{"compound": "diffusion of the Co self-interstitial along the coincidence interface of B20 CoSi(001) with TiN(001)", "system": "matched at 4:9 surface cells, rotated by 0°, TiN strained by -2.4% and -2.4%", "method": "PBEsol", "remark": "the same calculation in r2SCAN missed its lab check; an idealized interface; a path might leave an antisite behind; not relaxed in its magnetic state; the interface was relaxed in a higher electronic state", "migration barrier along [100] [eV]": 1.39, "migration barrier along [010] [eV]": 1.39, "migration barrier along the easiest direction, referenced to bulk [eV]": 0.10, "migration barrier in the easiest direction minus the bulk's, plus the segregation energy [eV]": -4.62}
{"compound": "otherwise H-covered Si(001)-2×1", "system": "reaction GeH4(g) → GeH3* + H* (dissociative adsorption) at the two atoms of one dimer (bare Si and bare Si), 2.36 nm² cell", "method": "transition-state theory on HSE06-D3(BJ)//r²SCAN+rVV10 with a ωB97M-V cluster correction", "remark": "r2SCAN+rVV10 missed its lab check on barriers", "log10 of the reaction rate per free site in s⁻¹ from the gas at 1 Torr and 400 °C": 2.1, "log10 of the reaction rate per free site in s⁻¹ from the gas at 1 Torr and 600 °C": 2.3, "log10 of the reaction rate per free site in s⁻¹ from the gas at 1 Torr and 800 °C": 2.5, "log10 of the reaction rate per free site in s⁻¹ from the gas at 1 Torr and 1000 °C": 2.7, "log10 of the rate constant in s⁻¹ from the adsorbed state at 400 °C": 9.1, "log10 of the rate constant in s⁻¹ from the adsorbed state at 600 °C": 9.8}